## ordered Sr$_{0.5}$Ca$_{0.5}$O in P$\bar{4}$m2
HSE results
remark: doubtful: it includes the strain energy of another functional's geometry
energy relative to the composition-weighted average of CaO and SrO in their F$\bar{4}$3m forms: 13.76 meV/atom